DFT results

## tetragonal rutile SnO<sub>2</sub>, +0.75% shear, axes [100] and [001]
PBE+SOC results
energy relative to the unstrained structure: 0.187 meV atom⁻¹
shearing stress: 0.634 GPa

## In2O3 (space group Pbca), +0.75% shear strain between [100] and [001]
MACE-MPA-0 (machine-learned potential) results
energy relative to the unstrained structure: 0.161 meV atom⁻¹
shearing stress: 0.529 GPa